DFT (LDA) run on Pt5SbSi [P4/mmm], Ir substituting for Pt (11-fold site), 20% Ir finished: a = 3.941 Å, cell parameter along the c axis = 7.006 Å, average nearest-neighbor distance at the 2-coordinate dopant site = 2.441 Å, ΔV_atom/V_atom = -1.120 %
PBE+D3(BJ) run on PtPdTe2S2 [Pm], Cl substituting for Te (3-fold site), 1 in 8 finished: a = 4.733 Å, unit-cell edge length b = 3.801 Å, cell parameter along the c axis = 6.659 Å, average nearest-neighbor distance at the 3-coordinate dopant site = 2.532 Å, ΔV_atom/V_atom = -0.181 %
DFT-PBEsol run on KMnFeAs₂ [Cmme] finished: a = 5.166 Å, unit-cell edge length b = 14.29 Å, cell parameter along the c axis = 5.178 Å, density = 5.209 g/cm^3, mean nearest-neighbor separation = 2.540 Å, shortest interatomic distance = 2.340 Å
rev-vdW-DF2 run on BN [P-6m2] finished: a = 2.512 Å, cell parameter along the c axis = 6.522 Å, density = 2.312 g/cm^3, mean nearest-neighbor separation = 1.450 Å, mean interlayer spacing ⟨d⟩ = 3.261 Å [expt.: a = 2.504, c = 6.674 Å (α-BN, graphite type); BN (cubic (c-BN), F-43m): density 3.49 g/cm³]
DFT-r2SCAN run on bct elemental silicon [I4/mmm] finished: a = 6.654 Å, cell parameter along the c axis = 3.845 Å, density = 2.192 g/cm^3, mean nearest-neighbor separation = 2.344 Å, average distance d_avg from Si to the 4 nearest atoms = 2.361 Å [expt.: Si (Fd-3m): density 2.33 g/cm³ (bulk)]
DFT-r2SCAN run on Sn3C2Ge [P63mc], Ga substituting for Sn (next to 4 C), 16.7% Ga finished: a = 3.684 Å, cell parameter along the c axis = 19.27 Å, average nearest-neighbor distance at the 4-coordinate dopant site = 2.161 Å, ΔV_atom/V_atom = -4.828 %
DFT-r2SCAN run on AlB2-type molybdenum diboride, O_{B} defect, 1 in 16 finished: a = 3.043 Å, cell parameter along the c axis = 3.343 Å, average nearest-neighbor distance at the 3-coordinate dopant site = 1.782 Å, ΔV_atom/V_atom = 2.042 %
DFT-r2SCAN run on Sn₂GeSi₂ [Imm2] finished: a = 4.152 Å, unit-cell edge length b = 4.206 Å, cell parameter along the c axis = 29.91 Å
DFT-PBE run on CdBeSeTe [P3m1], Bi substituting for Se, 1 in 9 finished: a = 4.169 Å, cell parameter along the c axis = 7.022 Å, average distance from the impurity site to its closest neighbour = 2.452 Å, ΔV_atom/V_atom = 1.480 %
DFT (LDA) run on cubic barium zirconium oxide, Sn_{Zr} defect, 1 in 8 finished: a = 4.153 Å, average nearest-neighbor distance at the 6-coordinate dopant site = 2.069 Å, ΔV_atom/V_atom = -0.547 %
DFT (LDA) run on NiAs-type PtBi [P63/mmc] finished: a = 4.337 Å, cell parameter along the c axis = 5.465 Å, density = 15.08 g/cm^3, mean nearest-neighbor separation = 2.792 Å, shortest interatomic distance = 2.732 Å [expt.: a = 4.31, c = 5.49 Å (NiAs type)]
DFT-PBE run on NiCuAl₂ [P4/mmm], Pt_{Cu} defect, 1 in 8 finished: a = 2.932 Å, cell parameter along the c axis = 5.953 Å, average nearest-neighbor distance at the 14-coordinate dopant site = 2.768 Å, ΔV_atom/V_atom = 0.880 %
DFT-r2SCAN run on Pb₃ZrTi₂O₉ [Pmm2] finished: a = 3.978 Å, unit-cell edge length b = 11.83 Å, cell parameter along the c axis = 4.323 Å
PBE+D3(BJ) run on InGaSe2 [R3m] finished: a = 3.896 Å, cell parameter along the c axis = 24.38 Å, density = 5.323 g/cm^3, mean nearest-neighbor separation = 2.571 Å, mean interlayer spacing ⟨d⟩ = 8.128 Å
DFT-PBEsol run on Ge₂Si₃ [Cm] finished: a = 12.97 Å, unit-cell edge length b = 3.914 Å, cell parameter along the c axis = 9.583 Å
DFT-PBE run on In₂GaSb₂As [Cm], Al_{Ga} defect, 1 in 6 finished: a = 14.86 Å, unit-cell edge length b = 4.479 Å, cell parameter along the c axis = 6.365 Å, average nearest-neighbor distance at the 4-coordinate dopant site = 2.652 Å, ΔV_atom/V_atom = -0.019 %